gas-phase dissociative ionization e⁻ + ScCl2(NHMe) → ScCl2 + NHMe⁺ (rearranged) + 2 e⁻
functional: PBE0-D3(BJ)//ωB97X-D3(BJ)
remark: not checked against measurements
thermodynamic threshold energy at 0 K: 10.18 eV

electron-impact ion-pair formation from gas-phase CoI(CO)$_{3}$ giving Co(CO)$_{3}$⁺ and I⁻
functional: B2GP-PLYP-D3(BJ)//ωB97X-D3(BJ)
remark: not checked against measurements; a ground state's spin is unsure
thermodynamic threshold energy at 0 K: 6.77 eV

gas-phase EI fragmentation AlCl2(NH2) + e⁻ → [AlCl(NH2)]⁺ + Cl + 2e⁻
functional: PBE0-D3(BJ)//ωB97X-D3(BJ)
remark: not checked against measurements
thermodynamic threshold energy at 0 K: 12.34 eV

the gas-phase dissociative ionization e⁻ + SiH2(OH) → SiH2 + OH⁺ + 2 e⁻
functional: B2GP-PLYP-D3(BJ)//ωB97X-D3(BJ)
remark: not checked against measurements
thermodynamic threshold energy at 0 K: 17.23 eV

gas-phase dissociative electron attachment e⁻ + tfac → CH3C(O)CHCCF3 + O⁻, parent molecule: the neutral radical of the trifluoroacetylacetonato ligand
functional: r²SCAN-D4//ωB97X-D3(BJ)
remark: not checked against measurements
thermodynamic threshold energy at 0 K: 4.00 eV

the gas-phase dissociative ionization e⁻ + ReOCl3 → ReCl3⁺ + O + 2 e⁻
functional: CCSD(T)//ωB97X-D3(BJ)
remark: not checked against measurements; some of this molecule's thresholds have a large triples correction
thermodynamic threshold energy at 0 K: 14.59 eV

MoO$_{2}$(NH$_{2}$) + Cl⁺ + 2e⁻ channel in the electron ionization of gas-phase MoO$_{2}$Cl(NH$_{2}$)
functional: r²SCAN-D4//ωB97X-D3(BJ)
remark: not checked against measurements
thermodynamic threshold energy at 0 K: 17.46 eV

the gas-phase dissociative ionization e⁻ + RuO2I2 → RuO2I + I⁺ + 2 e⁻
functional: ωB97M-V//ωB97X-D3(BJ)
remark: not checked against measurements; includes a large, rough spin-orbit shift
thermodynamic threshold energy at 0 K: 11.74 eV

gas-phase dissociative ionization e⁻ + i-C4H10 → tBu⁺ + H + 2 e⁻, parent molecule: isobutane
functional: PBE0-D3(BJ)//ωB97X-D3(BJ)
thermodynamic threshold energy at 0 K: 10.59 eV

gas-phase dissociative ionization e⁻ + CoCl2(tmeda) → CoCl(tmeda)⁺ + Cl + 2 e⁻, tmeda: tetramethylethylenediamine
functional: ωB97M-V//ωB97X-D3(BJ)
remark: not checked against measurements
thermodynamic threshold energy at 0 K: 9.79 eV

gas-phase dissociative electron attachment e⁻ + MgMe(NH2) → MgMe + NH2⁻
functional: PBE0-D3(BJ)//ωB97X-D3(BJ)
remark: not checked against measurements
thermodynamic threshold energy at 0 K: 2.85 eV

electron-induced heterolysis AlH$_{2}$(NH$_{2}$) → AlH$_{2}$⁺ + NH$_{2}$⁻ in the gas phase
functional: B2GP-PLYP-D3(BJ)//ωB97X-D3(BJ)
remark: not checked against measurements
thermodynamic threshold energy at 0 K: 11.04 eV

the gas-phase ion-pair formation e⁻ + CCl2 → CCl⁺ + Cl⁻ + e⁻
functional: ωB97M-V//ωB97X-D3(BJ)
remark: not checked against measurements
thermodynamic threshold energy at 0 K: 8.56 eV

electron-induced heterolysis In(SH)$_{3}$ → In(SH)$_{2}$⁺ + SH⁻ in the gas phase
functional: PBE0-D3(BJ)//ωB97X-D3(BJ)
remark: not checked against measurements
thermodynamic threshold energy at 0 K: 7.99 eV

the gas-phase dissociative electron attachment e⁻ + SiHBr2I → SiHBrI + Br⁻
functional: CCSD(T)//ωB97X-D3(BJ)
remark: not checked against measurements
thermodynamic threshold energy at 0 K: 0.52 eV

gas-phase ion-pair formation e⁻ + BMeEt → BMe⁺ + C2H5⁻ + e⁻
functional: r²SCAN-D4//ωB97X-D3(BJ)
remark: not checked against measurements
thermodynamic threshold energy at 0 K: 12.03 eV

the gas-phase ion-pair formation e⁻ + AlF3(SMe2) → AlF2(SMe2)⁺ + F⁻ + e⁻
functional: r²SCAN-D4//ωB97X-D3(BJ)
remark: not checked against measurements
thermodynamic threshold energy at 0 K: 9.81 eV

gas-phase dissociative ionization e⁻ + Mo(NtBu)2(NH2)2 → Mo(NtBu)(NH2)2 + NtBu⁺ (rearranged) + 2 e⁻
functional: B2GP-PLYP-D3(BJ)//ωB97X-D3(BJ)
remark: not checked against measurements; a ground state's spin is unsure
thermodynamic threshold energy at 0 K: 11.34 eV

electron-impact ion-pair formation from gas-phase SiHBr$_{2}$ giving SiBr$_{2}$⁺ and H⁻
functional: B2GP-PLYP-D3(BJ)//ωB97X-D3(BJ)
remark: not checked against measurements
thermodynamic threshold energy at 0 K: 10.64 eV

electron-attachment-induced CO loss from gas-phase FeCl$_{2}$(CO) giving FeCl$_{2}$⁻
functional: B2GP-PLYP-D3(BJ)//ωB97X-D3(BJ)
remark: not checked against measurements; spin-contaminated
thermodynamic threshold energy at 0 K: -1.42 eV

gas-phase dissociative electron attachment e⁻ + Hmmp → CH3OCH2C(CH3)2 + OH⁻, parent molecule: 1-methoxy-2-methyl-2-propanol
functional: PBE0-D3(BJ)//ωB97X-D3(BJ)
remark: not checked against measurements
thermodynamic threshold energy at 0 K: 2.34 eV

the gas-phase dissociative electron attachment e⁻ + CH3CHFCH3 → CH3CHFCH2⁻ (as loosely held pieces) + H, parent molecule: 2-fluoropropane
functional: B2GP-PLYP-D3(BJ)//ωB97X-D3(BJ)
remark: not checked against measurements
thermodynamic threshold energy at 0 K: 2.48 eV

the gas-phase dissociative ionization e⁻ + Ti(NH2)2(NMe2)2 → Ti(NH2)(NMe2)2⁺ + NH2 + 2 e⁻
functional: PBE0-D3(BJ)//ωB97X-D3(BJ)
remark: not checked against measurements
thermodynamic threshold energy at 0 K: 9.45 eV

ionizing electron–molecule collision e + Sn(O$_{2}$CH) → O$_{2}$CH + Sn⁺ + 2e in the gas phase
functional: B2GP-PLYP-D3(BJ)//ωB97X-D3(BJ)
remark: not checked against measurements
thermodynamic threshold energy at 0 K: 11.34 eV